Calculated properties

(10-12) Ni2Ga2Ge surface [No. 194] / RPBE / adsorption energy of CH3 calculated with the RPBE functional: 0.57 eV
(10-10) NiAuSn2 surface [No. 164] / RPBE / adsorption energy of CH3 calculated with the RPBE functional: 0.82 eV
(100) cubic Laves phase PrPt2 surface / RPBE / adsorption energy of CH3 calculated with the RPBE functional: 0.55 eV